Computed values

compound & system & functional & remark & result \\
\hline
uncovered Mo(110) substrate & one impact of a neutral 50 eV Ar atom, normal incidence, impact parameters 1.56 and 1.68 Å to two top-layer Mo atoms, slab at 0 K, depth measured from the topmost host atom, positive inward & r2SCAN molecular dynamics & one trajectory, not a mean & instantaneous slab kinetic energy (t = 0.8 fs) 0.00 eV; instantaneous slab kinetic energy (t = 5 fs) 0.00 eV; instantaneous slab kinetic energy (t = 9.2 fs) 0.00 eV; instantaneous slab kinetic energy (t = 13.4 fs) 0.00 eV; instantaneous slab kinetic energy (t = 17.7 fs) 0.04 eV; instantaneous slab kinetic energy (t = 22.4 fs) 0.71 eV \\
uncovered Ru(0001) substrate & one impact of a neutral 25 eV Ar atom, normal incidence, impact parameters 0.77 Å to top-layer Ru and 1.30 Å to Ru at depth 2.0 Å, slab at 0 K, depth measured from the topmost host atom, positive inward & r2SCAN molecular dynamics & one trajectory, not a mean & instantaneous slab kinetic energy (t = 37.7 fs) 9.64 eV; instantaneous slab kinetic energy (t = 48.3 fs) 6.83 eV; instantaneous slab kinetic energy (t = 67 fs) 7.28 eV; instantaneous slab kinetic energy (t = 75.8 fs) 5.76 eV; instantaneous slab kinetic energy (t = 84.5 fs) 4.78 eV; instantaneous slab kinetic energy (t = 102 fs) 4.21 eV \\
initially bare TiN(100), after 11.2 exchanges per nm² of N for 2 O & one impact of a neutral 25 eV Ar atom, normal incidence, trajectory passing 1.72 Å from an O atom 0.4 Å above the top and 1.61 Å from an O atom 0.2 Å above the top, slab at 0 K, depth measured down from the host's highest atom, negative above it & r2SCAN molecular dynamics & one trajectory, not a mean & instantaneous slab kinetic energy (t = 193.7 fs) 8.53 eV; instantaneous slab kinetic energy (t = 319.1 fs) 6.56 eV \\
Si(100)-(2×1), with one OH and one H on each dimer, and every OH on the same side of the row, after 3.4 exchanges per nm² of OH for Cl & one impact of a neutral 25 eV Ar atom, incident at 90° to the surface plane, undeflected path 1.39 Å from Cl and 1.74 Å from Si, respectively 1.9 Å above and 0.1 Å below the highest host atom, depth positive below that atom, target temperature 0 K & r2SCAN molecular dynamics & one trajectory, not a mean & instantaneous slab kinetic energy (t = 1.2 fs) 0.00 eV; instantaneous slab kinetic energy (t = 7.1 fs) 0.00 eV; instantaneous slab kinetic energy (t = 13 fs) 0.01 eV; instantaneous slab kinetic energy (t = 19.1 fs) 0.21 eV; instantaneous slab kinetic energy (t = 25.9 fs) 2.29 eV; instantaneous slab kinetic energy (t = 33.3 fs) 5.78 eV \\
NH$_2$- and NH-terminated a-Si$_3$N$_4$ (rearranged structure) & one impact of a neutral 25 eV H atom, normal incidence, aimed 0.1 Å from the highest Si atom, on a line passing 0.60 Å from H 0.7 Å above the top and 0.66 Å from N at the top, slab at 0 K, depth measured below the host's highest atom, negative above it & r2SCAN molecular dynamics & one trajectory, not a mean; a learned potential made the glass & instantaneous slab kinetic energy (t = 0.1 fs) 0.00 eV; instantaneous slab kinetic energy (t = 1 fs) 0.00 eV; instantaneous slab kinetic energy (t = 2 fs) 0.00 eV; instantaneous slab kinetic energy (t = 2.9 fs) 0.00 eV; instantaneous slab kinetic energy (t = 3.8 fs) 0.14 eV; instantaneous slab kinetic energy (t = 4.8 fs) 1.16 eV \\
Cu(111) surface, bare before 9.1 Cl per nm² were added & one impact of a neutral 15 eV Ar atom, incident at 90° to the surface plane, undeflected path 0.84 Å from Cl and 0.17 Å from Cu, respectively 1.6 Å above and 0.4 Å below the highest host atom, depth positive below that atom, target temperature 0 K & r2SCAN molecular dynamics & the total energy wasn't well conserved; one trajectory, not a mean & instantaneous slab kinetic energy (t = 53.9 fs) 6.24 eV; instantaneous slab kinetic energy (t = 70.5 fs) 6.86 eV; instantaneous slab kinetic energy (t = 102.9 fs) 5.42 eV; instantaneous slab kinetic energy (t = 145.6 fs) 5.01 eV; instantaneous slab kinetic energy (t = 203.7 fs) 6.02 eV; instantaneous slab kinetic energy (t = 257.3 fs) 4.70 eV \\
uncovered W(110) substrate & one impact of a neutral 50 eV Ar atom, impact at 55° to the surface normal on a slab at 0 K, incoming line at perpendicular distances of 1.26 and 1.01 Å from two uppermost W atoms, depth positive below the highest host atom and negative above & r2SCAN molecular dynamics & one trajectory, not a mean & instantaneous slab kinetic energy (t = 74.8 fs) 4.89 eV; instantaneous slab kinetic energy (t = 115.4 fs) 3.14 eV; instantaneous slab kinetic energy (t = 157.4 fs) 3.28 eV \\